Simulation summary

[AM05+SOC] tetragonal W3Ta (space group P4/mmm): computed bandgap = 0.00 eV
[r²SCAN+SOC] orthorhombic Sn2PtCdO6 (space group Cmmm), uniaxial strain ε = -1.5% along [001]: computed bandgap = 0.00 eV